Simulation summary

| Crystal | Symmetry | Functional | Remark | Surface energy γ [J m-2] |
|---|---|---|---|---|
| NdPtIn(10-11) | P-62m | DFT-r2SCAN | - | 1.20 |
| Cr3Si-type V<sub>3</sub>Ge(100) | - | DFT-r2SCAN | - | 2.28 |
| thiospinel CuTi<sub>2</sub>S<sub>4</sub>(100) | - | DFT-r2SCAN | - | 0.55 |
| BaCd<sub>4</sub>Ge<sub>3</sub>(112) | P4/mmm | DFT-r2SCAN | - | 0.60 |
| Mn<sub>2</sub>VAl(100) | Fm-3m | DFT-r2SCAN | - | 1.93 |
| NaBaBS<sub>3</sub>(010) | C2/m | r²SCAN+rVV10 | - | 0.54 |
| Ba<sub>2</sub>LaFe<sub>3</sub>O<sub>9</sub>(100) | P4/mmm | DFT-r2SCAN | - | 1.19 |
| LiFe<sub>2</sub>Rh<sub>3</sub>O<sub>8</sub>(0001) | R3m | r²SCAN+U | may be polar | 1.27 |